Formula & Case & Theory & Remark & Result \\
\hline
OH-terminated amorphous Al$_2$O$_3$ (7.2 OH nm⁻²) & reaction MoF6 → MoF5* + F* at a full inhibitor layer of ethanol (bound by EtOH + OH* → C2H5O* + H2O; 5.4 per nm²), less one molecule per cell,, 1.11 nm² supercell & r2SCAN+rVV10 & not checked against measurements; one patch of a glass that a learned potential made; other bonds change too; the slab has a lower form & energy of the adsorbed products relative to the separated reactants -1.03 eV \\
O-site N dopant in amorphous InGaZnO (In/Ga/Zn = 2/1/3) & O site, original bond lengths Ga–O 1.86 Å, Zn–O 1.99 and 2.07 Å, In–O 2.24 Å & r2SCAN & a learned potential made the glass; not checked against measurements, and a related check on crystals missed; the RPA puts such levels lower in energy; one site in one model & (+/-) level's depth below the conduction band minimum 1.04 eV \\
SiH2(NMe2)2 adsorbed on bare Ge(100), with buckled dimers (p(2×2)) & molecularly adsorbed at 0.78 per nm² & r2SCAN+rVV10 & - & surface deformation energy 0.50 eV; adsorbate preparation energy 0.72 eV; adsorbate-surface interaction energy relative to the deformed fragments -2.84 eV; dispersion component of the adsorption energy from the nonlocal correlation functional -0.63 eV \\
a free-standing (101) film of 8 cation layers cut from polar orthorhombic (Pca21) Hf0.5Zr0.5O2 & polar axis c, Hf and Zr in alternate planes, with 3 × (O replaced by NH) on each face per 37 Å² cell & r2SCAN+rVV10 & not checked against measurements; it may have no barrier to the lower form; only metastable & average Bader charge on the cations of cation plane 7, counting from the surface with positive polarization charge 2.62 e; average Bader charge on the cations of cation plane 8, counting from the surface with positive polarization charge 2.47 e \\